Simulation summary

crystal & space group & theory & remark & result \\
\hline
AgCuAl2 & Pmm2 & EAM (force field) & doubtful: it relaxed to a cell whose proportions differ from the given one's by over 8% & min. optical phonon freq. at Γ (imag. as negative) 101.7 cm-1 \\
rock salt lanthanum monoantimonide & Fm-3m & PBEsol & - & mean magnitude of the group velocity on the Fermi surface 5.081 10⁵ m/s; arithmetic mean of the Voigt and Reuss shear moduli 31.12 GPa; Hill Young's modulus E_H 79.02 GPa; elastic modulus C11 144.1 GPa; elastic modulus C12 13.66 GPa; elastic modulus C44 18.01 GPa \\